1. Ta2SiGe3 (Amm2): PET-OMat-S (machine-learned potential) volume 16 Å³ per atom
2. tetragonal Mg4In4Sn (No. 139), neutral Mg_i, 27 atoms per supercell: DFT (PBEsol) density of states within about 0.4 eV of the Fermi level 0.389 states/eV per atom
3. tetragonal MgLa2Cu2 (101) (No. 127), thickness t = 7.0 Å: r2SCAN meta-GGA work function 2.8 eV
4. monoclinic La2PdGe2 (010) (No. 12), thickness t = 6.6 Å: HSE06 hybrid DFT theoretical band gap 0.0 eV
5. CaCu4Al7Pb (P1), far pair: r2SCAN meta-GGA (remark: doubtful: the cells may differ in a second way, such as a distortion that only some of them made, so their differences needn't come from the stated change) density of states within about 0.4 eV of the Fermi level 0.267 states/eV per atom
6. InSn3 (P63/mmc), (0001) surface, 5.5 Å film: optPBE-vdW work function 4.4 eV
7. Ba2SrS3 (P-3m1), (10-10) surface, 3.8 Å film: HSEsol electron affinity 1.8 eV
8. tetragonal Rh5Zn (101) (No. 123), thickness t = 5.2 Å: HSE06 hybrid DFT theoretical band gap 0.0 eV
9. beta-WP2, Mn_W, 1/12 substitution: DFT (PBEsol) density of states within about 0.4 eV of the Fermi level 0.206 states/eV per atom, spin polarisation near the Fermi level 7.66 %, net spin moment of the cell 0.754 μB, largest spin moment on one atom 0.786 μB
10. fergusonite YNbO4 (C2/c), Sr substituting for Nb, 1 in 4: BEEF-vdW (remark: doubtful: it includes the strain energy of another functional's geometry) substitution energy 7.3 eV
11. NiAs-type AlP (P63/mmc), Te substituting for P, 1 in 18: LAK density of states within about 0.4 eV of the Fermi level 0.056 states/eV per atom
12. tetragonal Nb3Se2 (No. 139), 2D sheet, layer number N = 1: HSE06+D3(BJ) (remark: doubtful: it includes the strain energy of another functional's geometry) formation energy -0.6 eV per atom
13. ZrCuSiAs (P4/nmm): DFT (PBEsol) volume 16 Å³ per atom
14. Cu3Ti-type Cu3Sn (001), thickness t = 9.6 Å: HSEsol (remark: doubtful) work function 4.5 eV
15. orthorhombic AgCNS, Sn_Ag, 1/8 substitution: DFT (PBEsol) lattice constant a 6.893 Å, lattice constant b 11.27 Å, lattice constant c 4.089 Å, mean distance from the doped site to its nearest neighbour 2.274 Å, change in volume per atom 0.328 %
16. Pb4GeTe5 (I4), (110) surface, 14.2 Å film: rev-vdW-DF2 electron affinity 3.5 eV
17. monoclinic Si (001) (No. 12), hydrogen-terminated film, 12.5 Å thick: rVV10 ionization potential 4.6 eV
18. monoclinic Sn2SiTe2SeS (No. 8): PET-OMat-S (machine-learned potential) highest zone-centre vibration of the computed cell 437.4 cm⁻¹
19. tetragonal YAu2 (No. 139), Zn_Au, 1/18 substitution: r2SCAN+D3(BJ)+SOC density of states within about 0.4 eV of the Fermi level 0.348 states/eV per atom
20. tetragonal LaRh2B2N (100) (No. 139), thickness t = 3.9 Å: MS0 ionization potential 4.0 eV
21. NaAlP2Se6, 2D sheet: DFT (PBEsol) theoretical widest gap near the Fermi level 2.263 eV, theoretical gap between filled and empty levels 2.263 eV
22. NaAgIn2Te4 (I-42m), Ge substituting for In, 1 in 8: r2SCAN meta-GGA lattice constant a 6.431 Å, lattice constant c 13.86 Å, mean distance from the doped site to its 4 nearest neighbours 2.738 Å, change in volume per atom -0.439 %
23. Mg3In2SnO8 (Cm), neutral Mg vacancy (site 1 of 3), 28-atom cell, from the pure elements: MACE-MPA-0+D3(BJ) (machine-learned potential) formation energy 8.2 eV
24. rhombohedral Y4N3 (11-20) (No. 166), thickness t = 8.6 Å: r2SCAN+D3(BJ)-ATM (remark: doubtful: it includes the strain energy of another functional's geometry) surface energy 2.0 J/m²